First-principles data

HSE06 hybrid DFT run on V_O with added N near the a-ZrO₂/a-SiO₂ interface, 0.3 Å into the a-ZrO₂ from interface 1 (remark: one site in one model; shallow levels aren't counted; the passivant doesn't stay bonded at the defect; the defect moves or rebonds away from this site; includes a wider rearrangement of the stack; a more oxidized form may be more stable; a charge that is stable in HSE06 wasn't tried in r2SCAN) finished: stable charge with the Fermi level at the VBM of amorphous ZrO2 = 5 e, stable charge with the Fermi level at the CBM of amorphous ZrO2 = -1 e
HSE06 hybrid DFT run on V_O with added F near the a-ZrO₂/a-Al₂O₃ interface, 5.2 Å into the a-Al₂O₃ from interface 1 (remark: one site in one model; shallow levels aren't counted; a nearby site is lower; a lower state of another sort isn't counted) finished: stable charge with the Fermi level at the VBM of amorphous ZrO2 = 3 e, stable charge with the Fermi level at the CBM of amorphous ZrO2 = 1 e